Computed values

Ni<sub>2</sub>LaAsN (No. 63)
functional: r2SCAN
r2SCAN resistivity of a square wire of width 8 nm at 300 K, including any spin-orbit correction: 48.3 μΩ cm
r2SCAN Drude scattering time τ of electrons at 300 K, including any SOC correction: 12.9 fs
electrical resistivity due to phonon scattering at 77 K in the Ziman approximation, using r2SCAN with any correction for spin-orbit interaction: 4.80 μΩ cm
plasma energy ħω_p calculated with r2SCAN, including any SOC shift: 3.15 eV
(1/ρ)(dρ/dT) of the phonon-limited resistivity at 300 K in r2SCAN with any SOC correction: 0.386 % per K
resistivity anisotropy ρ<sub>max</sub>/ρ<sub>min</sub> (r2SCAN, with any spin-orbit correction): 1.35

LiV4O5F7 (P1)
functional: r2SCAN+U
remark: without scattering by spins
BTE-calculated LTC along the a axis at 300 K using r2SCAN+U: 4.17 W/m·K
lattice contribution to the thermal conductivity along b at 300 K (Peierls–Boltzmann equation, r2SCAN with a Hubbard U correction): 4.88 W/m·K
c-axis lattice thermal conductivity at 300 K from the Boltzmann transport equation with r2SCAN+U: 3.91 W/m·K
maximum directional κ<sub>L</sub> at 300 K from the r2SCAN+U phonon Boltzmann transport equation: 4.98 W/m·K
average lattice thermal conductivity of the isotopically pure crystal at 300 K (BTE, r2SCAN+U): 4.31 W/m·K

stannite CdCu<sub>2</sub>SiTe<sub>4</sub> (No. 121)
functional: HSE06
ε<sub>s</sub>: 10.9

Ca5Au2N4 (P4/ncc), (100) surface
functional: r2SCAN
specific surface energy: 0.83 J m-2